## nickel bismuth lead oxide (NiBi2PbO6) [R3, rhombohedral]
DFT (r2SCAN) results
net magnetic moment: 0.20 μB per atom

## B2 FeCo
DFT (LDA) results
net magnetic moment: 2.16 μB per atom
observed: saturation moment per atom = 2.4 μB (nearly complete atomic order)

## titanium aluminum oxide (TiAl3O6) [R3, rhombohedral], lattice fixed to that of YAl3O6
DFT (r2SCAN) results
net magnetic moment: 0.10 μB per atom

## scandium iron bismuth oxide (Sc2FeBiO6) [R3, rhombohedral]
DFT-PBE results
net magnetic moment: 0.50 μB per atom

## intermetallic Ni2PtPd [C2/m, monoclinic], (001)-plane biaxial strain: -1%
WC results
net magnetic moment: 0.51 μB per atom

## BiCoO2S [Pmm2], at 4.5 GPa
rev-vdW-DF2 results
net magnetic moment: 0.00 μB per atom

## ruthenium vanadium niobium oxide (RuV2NbO8) [C2/m, monoclinic]
DFT-PBE results
net magnetic moment: 0.08 μB per atom

## barium mercury chromium oxide (Ba3HgCrO6) [C2/c, monoclinic]
DFT (r2SCAN) results
net magnetic moment: 0.18 μB per atom

## Ba6Mn5O15 [R3]
PBE+U results
net magnetic moment: 0.19 μB per atom

## sodium vanadium selenide (NaVSe2) [R-3m, rhombohedral]
optB86b-vdW results
net magnetic moment: 0.50 μB per atom

## intermetallic Mn2GaAl2Pb [P4mm, tetragonal], lattice fixed to that of Mn2GaAl2Ge
DFT (LDA) results
net magnetic moment: 0.62 μB per atom

## cesium thallium manganese fluoride (Cs2TlMnF6) [Fm-3m, cubic]
DFT-PBEsol results
net magnetic moment: 0.40 μB per atom

## hexagonal BaVS3 [P63/mmc]
HSE06+D3(BJ) results
net magnetic moment: 0.20 μB per atom

## intermetallic CrCo3 [R-3m, rhombohedral]
BLYP results
net magnetic moment: 0.96 μB per atom

## intermetallic FePtNi2 [P-3m1, trigonal]
AM05 results
net magnetic moment: 1.08 μB per atom

## intermetallic TaNb2MoCo8 [R3m, rhombohedral], (0001)-plane biaxial strain: +2%, cell clamped out of plane
DFT-PBEsol results
remark: doubtful
net magnetic moment: 0.13 μB per atom